compound  space group  functional  remark  formation enthalpy [eV atom⁻¹]
La3CoO  Pm-3m  DFT-HSE06  doubtful: it includes the strain energy of another functional's geometry  -1.14
Hf4NbWN6  Amm2  DFT-HSE06  -  -1.38
Fe2BC  P-6m2  SevenNet-l3i5 (machine-learned potential)  -  0.07
BaMoSe4  I41/a  DFT-PBEsol  -  -0.77
CsBiSe2  R3m  PET-MAD-S 1.6 (machine-learned potential)  -  -0.91
LuPt2Ge2  I4/mmm  DFT-PBEsol  -  -0.74
WMo2Pt2  I4mm  DFT-PBEsol  -  -0.12
C16H24Br4CuN2  C2  DFT (LDA)  doubtful: it includes the strain energy of another functional's geometry  -0.32